| Compound | Space group | System | Theory | Remark | Result |
|---|---|---|---|---|---|
| Ta5NbN6 | R3 | under 6 GPa | DFT-PBEsol | - | volume 12.5 A^3/atom |
| SnMgSeTe | P3m1 | on the lattice of PbMgSeTe | DFT-PBE | - | static dielectric constant 12.6 |
| WMoN2 | P-3m1 | +0.5% [0001] uniaxial strain | DFT-PBEsol | - | density of states N(E) averaged over approximately E_F ± 0.2 eV 0.441 states/eV per atom; mean Fermi velocity ⟨v_F⟩ 7.347 10⁵ m/s; strain energy 0.494 meV atom⁻¹; axial stress under uniaxial loading (tensile positive) 3.356 GPa |
| NiAs-type molybdenum mononitride | P6_3/mmc | under biaxial strain of +0.75% in the (10-10) plane | SevenNet-l3i5 (machine-learned potential) | - | strain energy 2.104 meV atom⁻¹; direction-averaged in-plane stress σ_ip (positive for tension) 4.411 GPa |
| K2PtC2 | P-3m1 | under biaxial strain of -1% in the (0001) plane | GLLB-SC | doubtful: the differences between the cells may be largely numerical noise or rounding | orientationally averaged effective hole mass (harmonic average) 0.580 m₀ |
| stannic sulfide | - | 2D form, biaxial in-plane strain ε = +0.75% | PBE+D3(BJ) | - | electron affinity (EA) 5.21 eV |
| SrCaSTe | R3m | - | rVV10 | - | formation energy -1.98 eV atom⁻¹ |
| CsCl-type CuZr | - | under biaxial strain of -1% in the (111) plane | DFT-PBE | - | density of states N(E) averaged over approximately E_F ± 0.2 eV 1.395 states/eV per atom; mean Fermi velocity ⟨v_F⟩ 2.935 10⁵ m/s; strain energy 2.009 meV atom⁻¹; direction-averaged in-plane stress σ_ip (positive for tension) -1.779 GPa |